DFT results

KNa2BN2 (space group I4/mmm, No. 139) | DFT-r2SCAN | mean lattice thermal conductivity at 300 K: 3.299 W/(m K) | lattice thermal conductivity across the c axis at 300 K: 3.600 W/(m K) | lattice thermal conductivity along the c axis at 300 K: 2.695 W/(m K) | mean lattice thermal conductivity at 300 K with a single isotope of each element: 3.302 W/(m K)
calcium telluride (space group P63/mmc, No. 194) | DFT-PBEsol | mean lattice thermal conductivity at 300 K: 6.097 W/(m K) | lattice thermal conductivity across the c axis at 300 K: 3.799 W/(m K) | lattice thermal conductivity along the c axis at 300 K: 10.69 W/(m K) | mean lattice thermal conductivity at 300 K with a single isotope of each element: 6.248 W/(m K)
Cd5S3Se2 (space group R3m, No. 160) | PET-MAD-S 1.6 (machine-learned potential) | mean lattice thermal conductivity at 300 K: 5.314 W/(m K) | lattice thermal conductivity across the c axis at 300 K: 5.785 W/(m K) | lattice thermal conductivity along the c axis at 300 K: 4.372 W/(m K) | mean lattice thermal conductivity at 300 K with a single isotope of each element: 5.463 W/(m K)
Al4P2AsSb (space group Pmm2, No. 25), under 0.5 GPa | PET-OMAD-S+D3(BJ) (machine-learned potential) | mean lattice thermal conductivity at 300 K: 26.12 W/(m K) | mean lattice thermal conductivity at 300 K with a single isotope of each element: 26.43 W/(m K)
AlSiCN (space group P3m1, No. 156), under 4 GPa | PET-MAD-S 1.6 (machine-learned potential) | mean lattice thermal conductivity at 300 K: 299.3 W/(m K) | lattice thermal conductivity across the c axis at 300 K: 328.1 W/(m K) | lattice thermal conductivity along the c axis at 300 K: 241.8 W/(m K) | mean lattice thermal conductivity at 300 K with a single isotope of each element: 308.4 W/(m K)
Ge3Si (space group P-4m2, No. 115), under 4 GPa | DFT-PBEsol (remark: doubtful) | mean lattice thermal conductivity at 300 K: 42.34 W/(m K) | lattice thermal conductivity across the c axis at 300 K: 45.09 W/(m K) | lattice thermal conductivity along the c axis at 300 K: 36.83 W/(m K) | mean lattice thermal conductivity at 300 K with a single isotope of each element: 47.66 W/(m K)
InAlPSb (space group R3m) | DFT-r2SCAN | mean lattice thermal conductivity at 300 K: 15.32 W/(m K) | lattice thermal conductivity across the c axis at 300 K: 16.70 W/(m K) | lattice thermal conductivity along the c axis at 300 K: 12.57 W/(m K) | mean lattice thermal conductivity at 300 K with a single isotope of each element: 15.41 W/(m K)
GaAl3As3P (space group R3m) | PET-OMAD-S (machine-learned potential) | mean lattice thermal conductivity at 300 K: 30.71 W/(m K) | lattice thermal conductivity across the c axis at 300 K: 29.50 W/(m K) | lattice thermal conductivity along the c axis at 300 K: 33.15 W/(m K) | mean lattice thermal conductivity at 300 K with a single isotope of each element: 31.17 W/(m K)
GaAlN2 (space group P3m1, No. 156), under 6 GPa | PET-OMAD-S (machine-learned potential) | mean lattice thermal conductivity at 300 K: 183.3 W/(m K) | lattice thermal conductivity across the c axis at 300 K: 211.2 W/(m K) | lattice thermal conductivity along the c axis at 300 K: 127.5 W/(m K) | mean lattice thermal conductivity at 300 K with a single isotope of each element: 201.0 W/(m K)
NaZnAs (space group P63/mmc, No. 194) | DFT-PBEsol (remark: doubtful: two programs disagree under PBEsol) | mean lattice thermal conductivity at 300 K: 2.191 W/(m K) | lattice thermal conductivity across the c axis at 300 K: 2.955 W/(m K) | lattice thermal conductivity along the c axis at 300 K: 0.663 W/(m K) | mean lattice thermal conductivity at 300 K with a single isotope of each element: 2.209 W/(m K)
Ge3Sn (space group P3m1) | DFT-r2SCAN (remark: doubtful; metallic, and in good metals electrons carry most of the heat; the lattice part leaves out scattering by electrons, so may be too high) | mean lattice thermal conductivity at 300 K: 7.365 W/(m K) | lattice thermal conductivity across the c axis at 300 K: 9.160 W/(m K)
GaAl3N4 (space group Amm2, No. 38) | PET-OMAD-S (machine-learned potential) | mean lattice thermal conductivity at 300 K: 117.6 W/(m K) | mean lattice thermal conductivity at 300 K with a single isotope of each element: 122.8 W/(m K)
Ga2AlNP2 (space group Imm2, No. 44), under 2 GPa | PET-OMat-S (machine-learned potential) | mean lattice thermal conductivity at 300 K: 31.02 W/(m K) | mean lattice thermal conductivity at 300 K with a single isotope of each element: 31.82 W/(m K)
CuGa5Te8 (space group P-42m) | PET-OMat-S (machine-learned potential) | mean lattice thermal conductivity at 300 K: 3.541 W/(m K) | lattice thermal conductivity across the c axis at 300 K: 3.788 W/(m K) | lattice thermal conductivity along the c axis at 300 K: 3.047 W/(m K) | mean lattice thermal conductivity at 300 K with a single isotope of each element: 3.596 W/(m K)
GaAl2PAs2 (space group P3m1, No. 156), under 4 GPa | PET-OMAD-S (machine-learned potential) | mean lattice thermal conductivity at 300 K: 26.97 W/(m K) | lattice thermal conductivity across the c axis at 300 K: 30.48 W/(m K) | lattice thermal conductivity along the c axis at 300 K: 19.93 W/(m K) | mean lattice thermal conductivity at 300 K with a single isotope of each element: 27.19 W/(m K)
ZnCd5Se6 (space group P31m, No. 157) | DFT-r2SCAN | mean lattice thermal conductivity at 300 K: 5.128 W/(m K) | lattice thermal conductivity across the c axis at 300 K: 4.949 W/(m K) | lattice thermal conductivity along the c axis at 300 K: 5.487 W/(m K) | mean lattice thermal conductivity at 300 K with a single isotope of each element: 5.209 W/(m K)
GaAlP2 (space group P-4m2, No. 115) | PET-MAD-S 1.6 (machine-learned potential) | mean lattice thermal conductivity at 300 K: 47.98 W/(m K) | lattice thermal conductivity across the c axis at 300 K: 53.06 W/(m K) | lattice thermal conductivity along the c axis at 300 K: 37.83 W/(m K) | mean lattice thermal conductivity at 300 K with a single isotope of each element: 49.39 W/(m K)
InAlN2 (space group P3m1, No. 156), ε_[0001] = +0.5%, uniaxial | PET-MAD-S 1.6 (machine-learned potential) | mean lattice thermal conductivity at 300 K: 98.25 W/(m K) | lattice thermal conductivity across the c axis at 300 K: 106.8 W/(m K) | lattice thermal conductivity along the c axis at 300 K: 81.08 W/(m K) | mean lattice thermal conductivity at 300 K with a single isotope of each element: 99.32 W/(m K)
Rb2HgO2 (space group I4/mmm, No. 139), ε_biax = -1% in the (110) plane | PET-OMat-S+D3(BJ) (machine-learned potential) | mean lattice thermal conductivity at 300 K: 1.812 W/(m K) | lattice thermal conductivity across the c axis at 300 K: 1.389 W/(m K) | lattice thermal conductivity along the c axis at 300 K: 2.658 W/(m K) | mean lattice thermal conductivity at 300 K with a single isotope of each element: 1.817 W/(m K)
InGaN2 (space group R-3m, No. 166), under 6 GPa | PET-MAD-S 1.6 (machine-learned potential) | mean lattice thermal conductivity at 300 K: 8.870 W/(m K) | lattice thermal conductivity across the c axis at 300 K: 8.404 W/(m K) | lattice thermal conductivity along the c axis at 300 K: 9.800 W/(m K) | mean lattice thermal conductivity at 300 K with a single isotope of each element: 8.893 W/(m K)
zinc silicon nitride (space group R3m, No. 160), under 6 GPa | PET-OMat-S (machine-learned potential) | mean lattice thermal conductivity at 300 K: 51.94 W/(m K) | lattice thermal conductivity across the c axis at 300 K: 56.26 W/(m K) | lattice thermal conductivity along the c axis at 300 K: 43.28 W/(m K) | mean lattice thermal conductivity at 300 K with a single isotope of each element: 59.80 W/(m K)
Na4SeS (space group P4/mmm, No. 123), superlattice with a 1 + 1 repeat | PET-MAD-S 1.6+D3(BJ) (machine-learned potential) | mean lattice thermal conductivity at 300 K: 5.134 W/(m K) | lattice thermal conductivity across the c axis at 300 K: 5.398 W/(m K) | lattice thermal conductivity along the c axis at 300 K: 4.607 W/(m K) | mean lattice thermal conductivity at 300 K with a single isotope of each element: 5.187 W/(m K)
bismuth telluride (space group R3m, No. 160) | PET-MAD-S 1.6+D3(BJ) (machine-learned potential) | mean lattice thermal conductivity at 300 K: 2.110 W/(m K) | lattice thermal conductivity across the c axis at 300 K: 2.758 W/(m K) | lattice thermal conductivity along the c axis at 300 K: 0.815 W/(m K) | mean lattice thermal conductivity at 300 K with a single isotope of each element: 2.124 W/(m K) [expt.: Bi2Te3 (R-3m): thermal conductivity = 1.5 W/(m K) (300 K, lattice part), thermal conductivity = 2 W/(m K) (single crystal, 2.3e+19 carriers per cm³, in the basal plane, 300 K, n-type), thermal conductivity = 1.01 W/(m K) (single crystal, along c, lattice part)]
half-Heusler ZrIrAs | PET-OMat-S (machine-learned potential) | mean lattice thermal conductivity at 300 K: 9.862 W/(m K) | mean lattice thermal conductivity at 300 K with a single isotope of each element: 10.06 W/(m K)